First-principles data

H2 adsorbed on a full inhibitor layer of ethanol (bound by EtOH + OH* → C2H5O* + H2O; 4.1 per nm²) on amorphous TiO2 with 4.1 OH per nm² (1.46 nm² cell) was studied in r²SCAN+rVV10 (remark: one patch of a glass that a learned potential made), where its d_min(H_molecule–Ti_surface) equals 3.34 Å and its net Bader charge of the adsorbed molecule equals 0.00 e.

(benzene)(1,3-cyclohexadiene)ruthenium adsorbed on a full inhibitor layer of bis(dimethylamino)dimethylsilane (bound by SiMe2(NMe2)2 → SiC4H12N* + C2H6N*; 1.1 per nm²), less one molecule per cell, on clean TiN(100) surface (surface cell area 1.78 nm²) was studied in r²SCAN+rVV10, where its d_min(H_molecule–Ti_surface) equals 2.33 Å, its Ru height of the precursor above the pristine layer's top heavy atom equals 1.4 Å and its net Bader charge of the adsorbed molecule equals -0.06 e.